DFT results

[PBE] MnCu2 in P-3m1, No. 164: atomic volume = 11.5 Å^3/atom
[PBE+D3(BJ)] I-copper tungsten sulfide: atomic volume = 20.4 Å^3/atom